First-principles data

PBE gives a neutral missing P atom in wurtzite BP [No. 186] (36-atom cell, P-rich) an E_form of 5.6 eV. PET-MAD-S 1.6 (machine-learned potential) predicts that CaZn₃Cu₂ [No. 191] has an elastic constant C44 of 47.27 GPa, a highest phonon frequency at q = 0 for the cell used in the calculation of 238.7 1/cm, an alloy formation enthalpy from the P6/mmm parent compounds CaZn₅ and CaCu₅ of -47.34 meV atom⁻¹, a Voigt-Reuss-Hill Poisson ratio ν_VRH of 0.289, a speed of sound (longitudinal, polycrystalline) of 4.472 km/s and a vt (polycrystal) of 2.435 km/s. HSE06@PBE predicts that ordered InTe₀.₅Se₀.₅ [No. 8] has a calculated band-gap energy of 0.9 eV. r²SCAN+rVV10 gives a nanosheet of WSSe [No. 164] (1 layer) (remark: doubtful: it includes the strain energy of another functional's geometry) a formation enthalpy of -0.7 eV/atom.